Task: estimate the r²SCAN result for the symmetric tilt grain boundary in hcp Zr with tilt axis [1$\bar{1}$00] and grain boundary plane (11$\bar{2}$4) (remark: a lower structure may exist; may depend on the cell's size).
Answer: nearest-neighbor Zr-Zr distance (shortest) 3.01 Å